formula; system; method; remark; harmonic O-H stretch wavenumber [cm-1]; O-H bond length [Å]; Bader charge of H [e]
interstitial H in amorphous InGaZnO4 (cooled at 3 K/ps); charge +1, as a hydroxyl whose O is bonded to Ga at 1.88 Å, Zn at 2.09 Å, Zn at 2.39 Å, with the next O 2.02 Å from H; r2SCAN; "a learned potential made the glass; this method's wavenumbers just missed their lab check"; 3568; 0.974; 0.61